DFT results

crystal	symmetry	system	method	frequency below which heat is carried (50%) [cm-1]	frequency below which heat is carried (90%) [cm-1]
KBe₂B₃O₇	C2/c, No. 15	at 300 K	DFT (r2SCAN)	81	493
P₂S₃	Pmn2₁, No. 31	at 300 K	r²SCAN+rVV10	71	195
ZnBeS₂	I4̄2d, No. 122	at 300 K	DFT (r2SCAN)	55	99
TcCl₃	C2/m, No. 12	at 300 K	r²SCAN+rVV10	52	115
beta-TeO₃	-	at 300 K	DFT (r2SCAN)	107	179
MgZn₃S₄	P4̄3m, No. 215	at 600 K	DFT (r2SCAN)	47	96
YBS₃	P2₁/c, No. 14	at 600 K	DFT (r2SCAN)	50	133
Hf₅Si₃	P6₃/mcm, No. 193	at 600 K	DFT (r2SCAN)	66	170